Simulation summary

Compound	Space group	Case	Functional	Result	experiment
Ag1 Nb1 Rb2 S4 (010) surface	Fddd, #70	6.8 Å thick	DFT-HSE06	surface energy 0.16 J/m2	-
Au4 Pd3 Y1 (100) surface	Immm, #71	4.0 Å thick	r2SCAN+SOC	work function 4.48 eV	-
Ga3 Ru1 Zr2 (10$\bar{1}$0) surface	P6$_{3}$/mmc, #194	4.5 Å thick	PET-OMat-S (machine-learned potential)	surface energy 1.42 J/m2	-
Rb2BaCd2Se3S	Cm	-	DFT-r2SCAN	mean electron mass 0.28 m_e	-
V2RhPt3	Pmm2	-	HISS	density of states within about 0.2 eV of the Fermi level 0.520 states/eV per atom	-
vacancy-ordered double perovskite Rb2HfCl6	Fm-3m	Ta substituting for Hf, 1 in 4	BLYP	net spin moment of the cell 1 μB; largest spin moment on one atom 0.760 μB	-
Mg7Ga4	P-6m2	Pb substituting for Ga (11-fold site), 1 in 12	TM	density of states within about 0.4 eV of the Fermi level 0.325 states/eV per atom	-
Pd1 Pt4 Ru1	P4/mmm, #123	neutral platinum-on-ruthenium antisite (Pt$_{\mathrm{Ru}}$), calculated in a cell of 54 atoms	HSE12	density of states within about 0.4 eV of the Fermi level 0.815 states/eV per atom	-
As1 Rh1 S1 (001) surface	P2$_{1}$3, #198	5.8 Å thick	PET-OMat-S (machine-learned potential)	surface energy 0.97 J/m2	-
3R-AgGaO$_{2}$	-	molybdenum incorporated on the gallium sublattice (Mo$_{\mathrm{Ga}}$), site fraction 1/7	DFT-HSE06	calculated widest gap near the Fermi level 1.108 eV; calculated gap between filled and empty levels 0.727 eV; net spin moment of the cell 3 μB; largest spin moment on one atom 2.515 μB	undoped AgGaO2 (α, delafossite, R-3m): band gap 2.38 eV
Sc3NbO	R-3m	Ta substituting for Nb, 1 in 7	r2SCAN+D3(BJ)-ATM	density of states within about 0.4 eV of the Fermi level 1.039 states/eV per atom	-
Al1 Ca1 Si1	I4$_{1}$md, #109	gallium incorporated on the silicon sublattice (Ga$_{\mathrm{Si}}$), site fraction 1/10	optB88-vdW	density of states within about 0.4 eV of the Fermi level 0.383 states/eV per atom	-